First-principles data

At the r2SCAN + spin-orbit coupling level, holes in AgAlSnSe4 (I-4) shows a thermoelectric power at 900 K and a carrier density of 1e+18 cm⁻³ of 787 μV K⁻¹, a thermoelectric power at 900 K and a carrier density of 1e+19 cm⁻³ of 589 μV K⁻¹, a thermoelectric power at 900 K and a carrier density of 1e+20 cm⁻³ of 394 μV K⁻¹ and a thermoelectric power at 900 K and a carrier density of 1e+21 cm⁻³ of 209 μV K⁻¹.

According to HSE06 + spin-orbit coupling, positive charge carriers (holes) in lanthanum zirconate (C2/m) has a thermoelectric power at 900 K and a carrier density of 1e+18 cm⁻³ of 821 μV K⁻¹, a thermoelectric power at 900 K and a carrier density of 1e+19 cm⁻³ of 623 μV K⁻¹, a thermoelectric power at 900 K and a carrier density of 1e+20 cm⁻³ of 425 μV K⁻¹ and a thermoelectric power at 900 K and a carrier density of 1e+21 cm⁻³ of 228 μV K⁻¹.

According to HSE06 + spin-orbit coupling, electrons in TaAs2 (C2/m) has a thermoelectric power at 900 K and a carrier density of 1e+18 cm⁻³ of -35 μV K⁻¹, a thermoelectric power at 900 K and a carrier density of 1e+19 cm⁻³ of -39 μV K⁻¹, a thermoelectric power at 900 K and a carrier density of 1e+20 cm⁻³ of -73 μV K⁻¹ and a thermoelectric power at 900 K and a carrier density of 1e+21 cm⁻³ of -69 μV K⁻¹.

At the r2SCAN + spin-orbit coupling level, conduction electrons in strontium indate (Pnma) shows a thermoelectric power at 900 K and a carrier density of 1e+18 cm⁻³ of -471 μV K⁻¹, a thermoelectric power at 900 K and a carrier density of 1e+19 cm⁻³ of -276 μV K⁻¹ and a thermoelectric power at 900 K and a carrier density of 1e+20 cm⁻³ of -111 μV K⁻¹.

According to HSE06 + spin-orbit coupling, positive charge carriers (holes) in CoTaTe2 (P3m1) has a thermoelectric power at 900 K and a carrier density of 1e+18 cm⁻³ of 141 μV K⁻¹, a thermoelectric power at 900 K and a carrier density of 1e+19 cm⁻³ of 352 μV K⁻¹, a thermoelectric power at 900 K and a carrier density of 1e+20 cm⁻³ of 265 μV K⁻¹ and a thermoelectric power at 900 K and a carrier density of 1e+21 cm⁻³ of 93 μV K⁻¹.

At the HSE06 + spin-orbit coupling level, holes in Zn3Ti2O7 (Cmc21) shows a thermoelectric power at 900 K and a carrier density of 1e+18 cm⁻³ of 896 μV K⁻¹, a thermoelectric power at 900 K and a carrier density of 1e+19 cm⁻³ of 697 μV K⁻¹, a thermoelectric power at 900 K and a carrier density of 1e+20 cm⁻³ of 499 μV K⁻¹ and a thermoelectric power at 900 K and a carrier density of 1e+21 cm⁻³ of 304 μV K⁻¹.

According to r2SCAN + spin-orbit coupling, electrons in TiSn3O8 (Immm) has a thermoelectric power at 900 K and a carrier density of 1e+18 cm⁻³ of -731 μV K⁻¹, a thermoelectric power at 900 K and a carrier density of 1e+19 cm⁻³ of -532 μV K⁻¹, a thermoelectric power at 900 K and a carrier density of 1e+20 cm⁻³ of -336 μV K⁻¹ and a thermoelectric power at 900 K and a carrier density of 1e+21 cm⁻³ of -153 μV K⁻¹.

According to HSE06 + spin-orbit coupling, conduction electrons in β-AsLiSe2 has a thermoelectric power at 900 K and a carrier density of 1e+18 cm⁻³ of -624 μV K⁻¹, a thermoelectric power at 900 K and a carrier density of 1e+19 cm⁻³ of -432 μV K⁻¹, a thermoelectric power at 900 K and a carrier density of 1e+20 cm⁻³ of -237 μV K⁻¹ and a thermoelectric power at 900 K and a carrier density of 1e+21 cm⁻³ of -86 μV K⁻¹.

At the HSE06 + spin-orbit coupling level, conduction electrons in CuLaSSrTe2 (Cmcm) shows a thermoelectric power at 900 K and a carrier density of 1e+18 cm⁻³ of -547 μV K⁻¹, a thermoelectric power at 900 K and a carrier density of 1e+19 cm⁻³ of -356 μV K⁻¹ and a thermoelectric power at 900 K and a carrier density of 1e+20 cm⁻³ of -172 μV K⁻¹.

According to HSE06 + spin-orbit coupling, positive charge carriers (holes) in tantalum dioxyfluoride (Imma) has a thermoelectric power at 900 K and a carrier density of 1e+18 cm⁻³ of 800 μV K⁻¹, a thermoelectric power at 900 K and a carrier density of 1e+19 cm⁻³ of 602 μV K⁻¹, a thermoelectric power at 900 K and a carrier density of 1e+20 cm⁻³ of 404 μV K⁻¹ and a thermoelectric power at 900 K and a carrier density of 1e+21 cm⁻³ of 208 μV K⁻¹.

At the r2SCAN + spin-orbit coupling level, positive charge carriers (holes) in BaBiFSe2 (P4/nmm) (remark: The undoped crystal's own electrons and holes change the coefficient by 10 μV/K or more up to 10¹⁹ per cm³ at 600 K and up to 10²⁰ at 900 K, and the second set's often at heavier doping and lower temperature too. Those values, of which some even have their sign reversed, hang on the gap, and on giving electrons and holes the same relaxation time. r2SCAN usually makes a gap too narrow. HSE06 gives these bands a gap of 0.54 eV) shows a thermoelectric power at 900 K and a carrier density of 1e+18 cm⁻³ of -232 μV K⁻¹, a thermoelectric power at 900 K and a carrier density of 1e+19 cm⁻³ of -209 μV K⁻¹, a thermoelectric power at 900 K and a carrier density of 1e+20 cm⁻³ of 149 μV K⁻¹ and a thermoelectric power at 900 K and a carrier density of 1e+21 cm⁻³ of 165 μV K⁻¹.

According to HSE06 + spin-orbit coupling, conduction electrons in BeMgS2 (I-42d) has a thermoelectric power at 900 K and a carrier density of 1e+18 cm⁻³ of -525 μV K⁻¹, a thermoelectric power at 900 K and a carrier density of 1e+19 cm⁻³ of -329 μV K⁻¹ and a thermoelectric power at 900 K and a carrier density of 1e+20 cm⁻³ of -154 μV K⁻¹.